Computed values

Ti2In (space group I4/mmm) by DFT-r2SCAN -> nearest neighbours (Ti–Ti) 2.79 Å, nearest neighbours (Ti–In) 2.94 Å
Cs₂Ce₂SeS₃ (space group #156) by r2SCAN+rVV10 -> nearest neighbours (Ce–S) 2.88 Å, nearest neighbours (Ce–Se) 2.98 Å, nearest neighbours (Cs–S) 3.51 Å